Simulation summary

Q: What does HSE06 ΔSCF on r²SCAN+rVV10 geometries give for a surface Hf atom (bonded to 6 O, and to N of the adsorbate; 0.9 Å below the adsorbate-free surface's top heavy atom) beside the adsorbed product of the step O-H* + O-Hf(NMe2)3* → (O)2Hf(NMe2)2* + HNMe2 (earlier: Hf(NMe2)4 binds at O-H and loses NMe2 as HNMe2) on hydroxylated monoclinic HfO2(001), with 7.6 bridging OH per nm² (coverage 0.95 per nm²) (remark: its lab check passed, but had no case like this; the product may have lower forms; less sure for a transition metal in a compound)?
A: The core-level Hf 4f7/2 binding-energy shift (relative to the substrate's own line) is -0.04 eV.